{"compound": "inward diffusion of H at the Mo/Si-terminated tetragonal MoSi2(110) surface", "system": "1.9 H atoms/nm², from its most stable site up to 2.15 Å deep to that 2.15 to 4.3 Å deep, no tunneling", "method": "BEEF-vdW + harmonic transition-state theory on rescaled rev-vdW-DF2 geometries and vibrations", "remark": "not checked against measurements", "log₁₀[k(200 °C)/s⁻¹]": 6.6, "log₁₀[k(300 °C)/s⁻¹]": 7.8, "log₁₀[k(400 °C)/s⁻¹]": 8.6}
{"compound": "orthorhombic hafnium oxide", "space_group": "Pca2_1", "system": "C–vacancy defect pair (C_O–V_O), charge -2, at a 4-fold site of O, C1 symmetry", "method": "HSE06 at r²SCAN's lattice", "average distance between the defect C atom and 4 neighboring Hf atoms [angstrom]": 2.107}
{"compound": "polar orthorhombic (Pca21) ZrO2 with Sr on 6.25% of the cation sites and Nb on 12.5% of the cation sites", "system": "stress-free, one quasi-random Zr26Nb4Sr2O64 cell, uniform polarization reversal with the polar and spacer layers swapping roles", "method": "r2SCAN", "remark": "the same calculation in r2SCAN+rVV10 missed its lab check; real films switch at far lower fields", "intrinsic coercive field for forward switching, from the steepest slope of the energy path [MV/cm]": 5.6, "theoretical intrinsic coercivity from the steepest slope of the polarization-reversal path, backward [MV/cm]": 6.3}
{"compound": "Nd-doped m-ZrO2 (P21/c), 6.25 cat% Nd, with 1.56% compensating O vacancies", "system": "clamped to the polar phase's (001) plane at -2% biaxial strain, in its own lowest orientation, one quasi-random Zr30Nd2O63 cell", "method": "PBEsol", "remark": "not checked against measurements", "ΔE vs. polar Pca21 film [meV per formula unit]": -19.0}
{"compound": "ZnInGaO4", "space_group": "R3m", "system": "Ta on In's site, ordered model, charge +2, no free-carrier scattering, 1e20 defects/cm³, 300 K, relaxation-time approximation", "method": "PBEsol (partly with r²SCAN force constants) + T-matrix and Boltzmann transport", "remark": "the same calculation in r2SCAN missed its lab check on dopants that give free carriers; the defect's scattering is probably a little low; the real, disordered material conducts heat much less well", "phonon mean free path at 50% cumulative thermal conductivity [nm]": 230}
{"compound": "distorted cubic TaN(100), bare, with adsorbed SiBr4", "system": "coverage 0.65 per nm², intact", "method": "rev-vdW-DF2", "remark": "partly dissociated, with a bond stretched by over 18%; the thin slab distorts; the surface is metastable, as it has a lower form; at best metastable, as a reacted form is lower in r2SCAN+rVV10", "shortest adsorbate–surface Br–Ta distance [angstrom]": 2.65}
{"compound": "4H-SiC", "space_group": "P63mc", "system": "As on Si's site next to interstitial H, on the hexagonal site of Si, net spin 0 μB at charge +2 and 1 μB at charge +1, in a metastable form at charge +1", "method": "HISS", "remark": "one charge is never the lowest (negative U); the pair isn't bound at some charges; one vibration describes it poorly; such values missed their lab check", "Huang–Rhys S of the final charge state +2 after a vertical transition at the geometry of charge state +1": 22, "ħω_eff, charge state q = +2, along the +2/+1 configuration coordinate [meV]": 137, "ħω_eff, charge state q = +1, along the +2/+1 configuration coordinate [meV]": 79}
{"compound": "decomposition of surface-bound SiClF to surface-bound SiCl and F on Si-terminated ZrSi2(021) (c < a < b)", "method": "rev-vdW-DF2", "length of the breaking F-Si bond in the transition state [angstrom]": 2.20, "imaginary frequency of the transition state (magnitude, rigid slab) [cm-1]": 147, "Q_ads^TS (Bader, net) [e]": -0.70, "ZPE(TS) − ZPE(reactant state) [eV]": -0.03}
{"compound": "substitutional Ge on the Al site at the Σ3 (111)[1-10] symmetric tilt grain boundary of CsCl-type RuAl", "system": "substituting on the most open Al site, one solute atom per 0.62 nm²", "method": "r2SCAN", "remark": "not checked against measurements", "bulk-to-segregation-site energy difference for the solute, substitutional in bulk RuAl as reference (negative = exothermic segregation) [eV]": 0.48}
{"compound": "Ti diffusion along the Σ7 (21-30)[0001] symmetric tilt grain boundary in hcp Ru", "method": "r2SCAN", "remark": "this method missed its lab check", "diffusion activation energy along [4-510], including any defect formation [eV]": 3.85}
{"compound": "alpha-alumina", "system": "interstitial Pt, charge +1, spin 1/2, about C1 symmetry", "method": "DD-PBE0 on HSE06 geometries", "total net spin on aluminum atoms [electrons]": -0.02, "total net spin on oxygen atoms [electrons]": 0.34, "total net spin on platinum atoms [electrons]": 0.68}
{"compound": "AlN(0001), with three F for every four top Al atoms", "system": "surface Al atom (bonded to 3 N, and to Cl of the adsorbate; 1.7 Å below the adsorbate-free surface's top heavy atom) beside reacted SiH2Cl2 (split into ClH2Si (on Al and F) and Cl (on Al)), coverage 1.00 per nm²", "method": "PBEsol ΔSCF on r²SCAN+rVV10 geometries", "remark": "its lab check passed, but had no case like this; the slab has an unscreened polarization field; the slab's own field lowers the top's lines by roughly 0.55 eV against the substrate's; its calibration, in a metal, may not carry over; other products may be lower", "Al 2p3/2 core ionization energy (relative to the vacuum level of the surface with no adsorbate, calibrated using one experimental peak) [eV]": 79.69}
{"compound": "α-quartz SiO2(10-10) at 7.6 vicinal silanol groups/nm²", "system": "etch step (*O)3Si(OH) + HF(g) + H2O(g) → (*O)3SiF + H2O(g) + H2O(g) (HF replacing OH, with H2O as the proton's relay), 1.31 nm² cell", "method": "r²SCAN+rVV10", "length of the newly formed Si–F bond in the product [angstrom]": 1.58}
{"compound": "elementary step CF3CO* + * → CF2CO* + F* on Rh(100)", "method": "optB88-vdW//rev-vdW-DF2", "remark": "not checked against measurements", "energy of reaction with all species adsorbed separately [eV]": -0.05}
{"compound": "the reaction cyclo[C(CH3)(SiH3)CHCHCHCH]* → (MeCp)* + SiH3* on Si-terminated HfSi(210) (axes b < c < a)", "method": "rev-vdW-DF2", "remark": "not checked against measurements", "energy of reaction with all species adsorbed separately [eV]": -0.79}
{"compound": "tetragonal germanium dioxide", "system": "Sb–vacancy defect pair (Sb_Ge–V_Ge), charge -2, spin 1/2, about C1 symmetry", "method": "DD-PBE0 on HSE06 geometries", "total net spin on germanium atoms [electrons]": -0.02, "total net spin on oxygen atoms [electrons]": 1.02, "total net spin on antimony atoms [electrons]": 0.00}
{"compound": "orthorhombic ordered Mg0.5Zn0.5O", "space_group": "Pmc2_1", "system": "Pd-on-Mg substitution, an ordered alloy", "method": "HSE06", "zero-phonon line (ZPL) for electron capture at q = +1 [eV]": 2.26, "Franck–Condon relaxation energy on electron trapping by the +1 charge state [eV]": 0.88, "mean energy of the phonons coupled to electron capture by a center of charge +1 [meV]": 69, "lower bound to the Huang-Rhys S factor for electron capture at a centre in charge state +1": 12.9, "classical barrier for nonradiative electron capture in the +1 charge state [eV]": 0.54, "emission peak energy for radiative electron capture in charge state +1 [eV]": 1.38}
{"compound": "amorphous In-Ga-Zn oxide (In:Ga:Zn = 1:4:1)", "system": "O atom (bonded to 2 Ga and 1 Zn; 2.02 Å from the defect) at an O vacancy (charge 0; the missing O was bonded to 1 In, 1 Ga and 1 Zn; nearest metals Ga at 1.5 Å, In at 1.8 Å, Zn at 2.5 Å, Ga at 3.3 Å and Ga at 3.5 Å)", "method": "r2SCAN", "remark": "not checked against measurements; a learned potential made the glass; with the core hole its sign may differ", "O 1s binding energy shift without final-state effects, relative to the O average in the defect-free film [eV]": 0.16, "initial-state chemical shift of the O 1s XPS binding energy from the same atom's defect-free value [eV]": 0.27}
{"compound": "zinc-blende indium phosphide", "space_group": "F-43m", "system": "P self-interstitial, net spin 0 μB at charge +3 and 1 μB at charge +2", "method": "r2SCAN", "remark": "one charge is never the lowest (negative U); such values missed their lab check", "E(q = +3, Req of q = +2) − E(q = +3, Req of q = +3) [eV]": 0.54, "E(q = +2, Req of q = +3) − E(q = +2, Req of q = +2) [eV]": 0.68}
{"compound": "in-plane Te_S + V_S pair in a suspended 2H-MoS2 monolayer", "method": "r²SCAN+rVV10", "charge state with the lowest formation energy at midgap EF [e]": 0.00}
{"compound": "bare Cu(110) surface", "system": "surface Cu atom (bonded to H and 7 Cu, and to Si of the adsorbate; 0.1 Å above the adsorbate-free surface's top heavy atom; one of 3 alike) beside the adsorbed product of the step SiH4 → SiH3* + H*, coverage 0.93 per nm²", "method": "PBEsol ΔSCF on r²SCAN+rVV10 geometries", "remark": "its lab check passed, but had no case like this; the product may have lower forms", "EB(Cu 2p3/2) (EF = 0, calibrated to one experimental line) [eV]": 933.04, "Cu 2p3/2 chemical shift referenced to the substrate's own Cu 2p3/2 line [eV]": 0.23}
{"compound": "bare β-Ga2O3(010)", "system": "ordered monolayer of C6H6O (R-OH → RO* + H*, R = phenyl, H* on a surface anion), 4.37 molecules per nm², 3 per cell", "method": "BEEF-vdW on rev-vdW-DF2 geometries", "remark": "not checked against measurements; the uncoated surface has a lower, rebuilt form", "reaction energy per molecule relative to the uncoated surface and gas-phase molecules (negative = favorable) [eV]": -1.65}
{"compound": "gaseous HfMe(OMe)", "system": "name: methoxo(methyl)hafnium", "method": "G0W0@ωB97X-D3(BJ)//ωB97X-D3(BJ)", "remark": "not checked against measurements", "electron binding energy of occupied level 1, numbered downward from the highest with degenerate levels taken together [eV]": 6.4, "electron binding energy of occupied level 2, numbered downward from the highest with degenerate levels taken together [eV]": 9.9, "electron binding energy of occupied level 3, numbered downward from the highest with degenerate levels taken together [eV]": 11.3, "electron binding energy of occupied level 4, numbered downward from the highest with degenerate levels taken together [eV]": 13.7, "electron binding energy of occupied level 5, numbered downward from the highest with degenerate levels taken together [eV]": 15.7, "electron binding energy of occupied level 6, numbered downward from the highest with degenerate levels taken together [eV]": 15.8}
{"compound": "polar o-phase (Pca21) ZrO2 (001) film with 6 layers of metal ions and vacuum on both sides", "system": "polar axis c, 1×2 cell, with 2 × (OH⁻ added on the positive face and H⁺ added on the negative face), doped with 2 Nd for Zr and 1 O vacancy per 53 Å² cell, dopants in the middle layers", "method": "PBEsol on r²SCAN+rVV10 geometries", "remark": "not checked against measurements; includes a rearrangement of a face; sensitive to the arrangement of H; its sign can depend on which middle layer the dopants took", "doping-induced change in the vacuum level difference (positive polar surface minus negative polar surface) [eV]": -1.35}